DFT results

When the etch step (*Ge)2GeBr2 + HF(g) → (*Ge)GeBr2F + *GeH (HF breaking the Ge-Ge back bond; once the site has reacted with 1 Br2) on Ge(111) terminated with one Br per outermost Ge atom (surface unit cell of 1.25 nm²) is calculated with HSE06-D3(BJ)//r2SCAN+rVV10 (remark: not checked against measurements; an adsorbed atom starts beneath the surface; includes the strain of a crowded layer; its electronic state is in doubt), the reaction energy (from the separated reactants to the product, at the best site found) is -0.35 eV.
When the ligand transfer F* + B(CH3)3 → CH3* + BF(CH3)2, which hands CH3 to a top Li atom (originally bonded to 5 F) on LiF(100) (1.18 nm² cell) is calculated with ωB97M-V//r2SCAN+rVV10 (remark: not checked against measurements; the ligand ends on another atom), the reaction energy (from the separated reactants to the separated products) is 1.96 eV.
We ran r2SCAN on r2SCAN+rVV10 geometries on the reaction B-C + CH3OH → B-OCH3 + H-C of one molecule with one B-C bond in amorphous SiBCN with 8 at.% H (Si<sub>28</sub>B<sub>24</sub>N<sub>54</sub>C<sub>8</sub>H<sub>10</sub> model) (minimum encountered when sampling such bonds) (remark: the same calculation in r2SCAN+rVV10 missed its lab check on reaction energies; the glass is a bond-switching model; this glass's gap and easiest reactions may be those of defects; the attacked bond doesn't fully break) and found that its reaction energy (from the free gas and the empty glass, negative if favourable) is -1.82 eV.
We ran r2SCAN+rVV10//rev-vdW-DF2 on the reaction Hf(N(CH3)2)(NH2)(Cp)* → Hf(N(CH3)2)(Cp)* + NH2* on Hf/N-terminated HfN(100) (remark: this method puts whole depositions too far uphill) and found that its reaction energy (each species adsorbed separately) is 0.44 eV.